{"compound": "ScNi4Sn", "space_group": "F-43m", "method": "r2SCAN", "γ (most stable face and termination) [J/m2]": 1.27, "WF of the most easily formed facet in its most stable termination [eV]": 4.61}